First-principles data

With rev-vdW-DF2//PBE0-D3(BJ), we obtain for the gas-phase reaction Co(iPr-amd)2 → Co(iPr-amd)(CH3) + CH3CH(CH3)NCNCH(CH3)CH3 (iPr-amd: N,N'-diisopropylacetamidinate) (remark: the same calculation in ωB97M-V missed its lab check on main-group barriers; the saddle lies below the separated products; a bond opens before this saddle, over an unknown barrier) an activation enthalpy at 298 K (one step) of 202.9 kJ/mol.